First-principles data

1. LiYB4H16 (P-42m), neutral H vacancy (site 2 of 3), 44-atom cell, from the pure elements: rMS-RPBEl (remark: doubtful: it includes the strain energy of another functional's geometry) E<sub>f</sub> 1.71 eV
2. Sc5SiSe4 (I4/m), (100) surface, 8.6 Å film: PBEsol surface energy σ 0.98 J/m²
3. (11-20)-oriented intermetallic SrLaIr<sub>2</sub>Ga<sub>2</sub> surface (No. 164), 8.6 Å thick film: SevenNet-0 (machine-learned potential) surface energy σ 0.76 J/m²
4. tetragonal TaNbCu3Al3 (No. 99), Li-for-Cu substitution (next to 2 Al, 6 Cu, 2 Nb and 2 Ta), site fraction 1/12: r2SCAN length of lattice vector a 3.843 Å, c-axis lattice parameter 7.946 Å, doped-site bond distance d<sub>avg</sub>, averaged over the 12 nearest neighbours 2.679 Å, volumetric strain based on volume per atom 0.183 %
5. titanium molybdenum carbide (Ti<sub>4</sub>MoC<sub>5</sub>) (No. 166), Si<sub>C</sub> (site 1 of 3), 1 in every 20 substituted: r²SCAN+SOC ΔE<sub>sub</sub> 3.78 eV
6. intermetallic Ag<sub>19</sub>AuSn<sub>8</sub> (No. 1): r2SCAN length of lattice vector a 7.263 Å, lattice constant b 9.284 Å, c-axis lattice parameter 9.311 Å
7. (11-20)-oriented In<sub>5</sub>N<sub>4</sub>P surface (No. 160), 5.4 Å thick film: LDA surface energy σ 1.25 J/m²
8. intermetallic ZrNi<sub>2</sub>Cu (No. 139), neutral V<sub>Zr</sub>, 32-atom simulation cell: SOGGA electronic density of states near the Fermi level (within about 0.4 eV) 0.522 states/eV per atom